| Compound | Space group | Case | Theory | Remark | Result | observed |
|---|---|---|---|---|---|---|
| DyAgSe2 | R-3m | - | HISS | - | net magnetization 1.25 Bohr magnetons per atom | - |
| rokühnite (H4FeO2Cl2) | - | - | B3LYP | doubtful | computed energy band gap 3.25 eV | - |
| Ag2Cu2AlInGa2Se4Te4 | C2 | +1% isotropic strain within the (100) plane | DFT-r2SCAN | - | V/N 27.1 Å3/atom | - |
| SnZn3Se4 | I4/mmm | - | DFT-r2SCAN | - | ρ 6.290 g/cm3; avg. NN distance r_NN 2.663 Å; cell length a 5.546 Å; c-axis length 10.83 Å; mean distance between the zinc site and the 6 closest atoms 2.737 Å | - |
| Pd2Pb | P63/mmc | - | DFT-r2SCAN | - | V/N 18.0 Å3/atom | - |
| Co2PdSi2 | P4/mbm | +2.4% isotropic strain within the (100) plane | DFT-r2SCAN | - | c-axis length 2.689 Å; ρ 7.852 g/cm3; avg. NN distance r_NN 2.365 Å; shortest Si–neighbor distance in the first coordination shell 2.334 Å; first-shell Si bond distance (max.) 2.818 Å; ε_zz (z normal to the (100) plane) -1.947 % | - |
| Sr2LuFeO6 | Fm-3m | - | MACE-MPA-0 (machine-learned potential) | not the ground state; without LO-TO splitting | highest optical phonon frequency at Γ 625 cm^-1 | - |
| Fe2GaC | P-6m2 | -3% isotropic strain within the (10-10) plane | SOGGA | - | computed energy band gap 0.00 eV | - |
| C16H12Se2 | P21 | - | HSE06+D3 | - | V/N 11.1 Å3/atom | - |
| Fe2Mn | P-3m1 | - | DFT-r2SCAN | doubtful | V/N 12.9 Å3/atom | - |
| Na2H4InO4F | P4/nmm | - | DFT (LDA) | doubtful | hole conductivity effective mass (directional harmonic mean) 4.694 m_e | - |
| Ba2AsBr | R-3m | - | EV93 | - | electron band mass 0.53 m_e | - |
| TaSn2SSe5 | P3m1 | -0.75% isotropic strain within the (0001) plane | HSE06+D3(BJ) | - | average DOS within approximately ±0.2 eV of the Fermi level 0.199 states/eV per atom | - |
| Ag2HgSnS2Se2 | Amm2 | - | DFT-r2SCAN | - | relative energy E_rel (reference: Fmm2 ordering) 0.809 meV atom⁻¹ | - |
| L12 PtCo3 | - | -2.4% isotropic strain within the (110) plane | DFT (LDA) | - | average DOS within approximately ±0.2 eV of the Fermi level 1.276 states/eV per atom; average Fermi velocity 3.093 10⁵ m/s; spin polarisation in the vicinity of the Fermi level -40.94 %; highest spin magnetic moment among all atomic sites 1.545 Bohr magnetons; spin-orbit-induced magnetic anisotropy energy (positive for an easy axis) 0.293 meV atom⁻¹; uniaxial magnetocrystalline anisotropy constant K_u (positive for easy axis) 4.265 MJ/m³ | unstrained PtCo3 (hcp, P63/mmc): magnetic anisotropy constant 2 MJ/m³ (uniaxial Ku, rounded to one digit) |
| Cu3AsS4 | I-42m | at 4.5 GPa | DFT-r2SCAN | - | volumetric strain -4.745 % | - |
| orthorhombic SrSnO3 | Pnma | [001], [010] shear strain component = +1.8% | rigid-ion Morse (force field) | - | energy difference ΔE with respect to the unstrained lattice 1.210 meV atom⁻¹; τ_shear 1.608 GPa | - |
| Pt3Cu2 | R-3m | - | SevenNet-l3i5 (machine-learned potential) | - | V/N 14.3 Å3/atom | - |
| MgHg5S6 | R32 | - | DFT-r2SCAN | - | V/N 25.4 Å3/atom | - |
| Pt2Ge3Se5 | R-3m | at 3 GPa | DFT-r2SCAN | - | V/N 19.3 Å3/atom | - |
| Pb2SO | Pmma | - | N12 | - | average DOS within approximately ±0.2 eV of the Fermi level 0.037 states/eV per atom | - |
| ordered Sr0.25Ca0.75Po | Pm-3m | +1% isotropic strain within the (110) plane | DFT-HSE06 | - | V/N 36.8 Å3/atom | - |
| C3HClTe3 | P21/c | at 4 GPa | HSE06+D3(BJ) | - | computed energy band gap 1.01 eV | - |
| LaIrPb2 | Cmcm | - | DFT-PBEsol | - | E_f -0.28 eV/atom | - |
| K2Ba2SbBi | P4mm | - | SCAN+rVV10 | doubtful | hole conductivity effective mass (directional harmonic mean) 0.971 m_e | - |
| BaCaRh2O8 | C2 | - | BLYP | - | net magnetization 0.15 Bohr magnetons per atom | - |
| MnPtCoGe | F-43m | - | DFT-HSE06 | doubtful: the cell is unstable against strain in DFT | shear modulus (VRH average) 62.12 GPa; E_Hill 164.4 GPa; single-crystal elastic constant C11 204.9 GPa; single-crystal elastic constant C12 130.1 GPa; single-crystal elastic constant C44 87.25 GPa; ν_VRH 0.323 | - |
| Ag2SnBiTe4 | Imma | Imma-ordered, unlike-pair fraction 46% | DFT-r2SCAN | - | V/N 28.7 Å3/atom | - |
| SnPt4Te10 | C2/m | at 3 GPa | v2-sregTM | - | average DOS within approximately ±0.4 eV of the Fermi level 0.369 states/eV per atom | - |
| Gd2MoO2 | I4/mmm | - | DFT-HSE06 | - | net magnetization 3.61 Bohr magnetons per atom | - |
| Zr3Bi2As | Cmcm | on the lattice of Zr3Bi2Sb | r2SCAN+SOC | - | average DOS within approximately ±0.4 eV of the Fermi level 0.558 states/eV per atom | - |
| ordered PdGe0.5Si0.5 | Pmc21 | - | DFT-PBEsol | - | average DOS within approximately ±0.2 eV of the Fermi level 0.282 states/eV per atom | - |